Simulation summary

[PBEsol+D3(BJ)] SnSiO4 (Cmmm), (010) surface, 6.5 Å film (remark: doubtful: it includes the strain energy of another functional's geometry): surface energy γ = 1.4 J m⁻²
[vdW-DF-cx] Hf₂TiSi₃C₆ (No. 157): m_e* = 0.33 m_e
[WC] NbSi₂C₃ (No. 119) (remark: doubtful): DOS near E_F (about ±0.4 eV) = 0.385 states/eV per atom
[r²SCAN+rVV10] TaMo2ReS4Te4 (Pm) (remark: doubtful: it includes the strain energy of another functional's geometry): E_f = -0.6 eV/atom